Computed values

Formula & Symmetry & Method & Remark & Formation energy [eV/atom] \\
\hline
InRh2NiC & P4/mmm & LDA & - & -0.14 \\
rhombohedral Rb$_5$CuSb$_2$ & R$\bar{3}$m, rhombohedral & r2SCAN+D3(BJ) & - & -0.47 \\
trigonal AgAu$_2$Cu$_9$ & P$\bar{3}$m1, trigonal & r2SCAN & - & 0.00 \\
trigonal MoIr$_2$Si$_2$ & P$\bar{3}$m1, trigonal & LDA & - & -0.33 \\
rhombohedral InGa$_2$AlO$_6$ & R$\bar{3}$, rhombohedral & r2SCAN+D3(BJ)-ATM & - & -2.26 \\
orthorhombic Co$_9$CuPd$_2$ & Immm, orthorhombic & vdW-DF-cx & doubtful: it includes the strain energy of another functional's geometry & 0.11 \\
LaTaN2S & P4mm & PET-OMat-S (machine-learned potential) & - & -1.52 \\
cubic IrPdCuAl & F$\bar{4}$3m, cubic & RPA@r2SCAN & - & -0.52 \\